First-principles data

We ran r2SCAN+rVV10 on Ca4SbI5 (#12) and found that its nearest neighbours (Ca–Sb) is 3.06 Å and its nearest neighbours (Ca–I) is 3.12 Å.